First-principles data

Mg$_2$CdSe$_3$ in Cc, no. 9, I atom occupying a Se lattice site (ISe) (site 2 of 3), 1 out of 18
functional: DFT-HSE06
calculated widest gap near the Fermi level: 2.662 eV
calculated gap between filled and empty levels: 0.000 eV

Sc$_3$BPb in R-3m, no. 166, Al atom occupying a Pb lattice site (AlPb), 1 out of 7
functional: PET-OMat-S (machine-learned potential)
substitution energy: 0.91 eV

iron(II) pyrophosphate(010) surface in C2/m, no. 12, film 11.9 angstroms in thickness
functional: DFT-r2SCAN
mean distance to the nearest neighbour: 1.613 Å
distance between the film's outermost nuclei: 10.84 Å
shortest distance between two atoms: 1.507 Å

TiV$_7$O$_{16}$ in P1, no. 1
functional: DFT-PBEsol
largest spin moment on one atom: 0.906 μB
energy of mixing from TiO2 and VO2 in the Pbca structure: 8.855 meV/atom

Fe2NiAs in I4/mmm
functional: TM
density of states within about 0.2 eV of the Fermi level: 0.512 states/eV per atom
mean Fermi velocity: 3.603 10⁵ m/s
spin polarisation near the Fermi level: -0.77 %
largest spin moment on one atom: 2.599 μB

magnesium silicide in Pnma, no. 62, Pb atom occupying a Mg lattice site (PbMg) (12-fold site), 1 out of 16
functional: DFT-PBEsol
density of states within about 0.4 eV of the Fermi level: 0.253 states/eV per atom

KRuO$_3$(010) surface in P2$_1$/c, no. 14, film 8.2 angstroms in thickness
functional: DFT-PBEsol
surface energy: 0.47 J/m2

Mg$_2$NiO$_4$ in Imma, no. 74, Cu atom occupying a Ni lattice site (CuNi), 1 out of 4
functional: DFT-r2SCAN
net spin moment of the cell: 1.002 μB
largest spin moment on one atom: 0.483 μB